DFT results

| Crystal | Space group | System | Method | Normal stress σ along the in-plane [001] direction at the highest point of the stress-strain curve (σ > 0 in tension) [GPa] | Normal stress σ acting in the plane at 90° to [001], at the highest point of the stress-strain curve (σ > 0 in tension) [GPa] | d$_{min}$(In–P) at peak stress (neighbor pairs of the unstrained lattice) [Å] | Largest separation of initially neighbouring indium and phosphorus atoms at the highest stress reached [Å] |
|---|---|---|---|---|---|---|---|
| InP (indium phosphide) | No. 216 | strained along the (110) plane normal, no lateral cell relaxation | r2SCAN meta-GGA | 5.73 | 2.55 | 2.59 | 2.95 |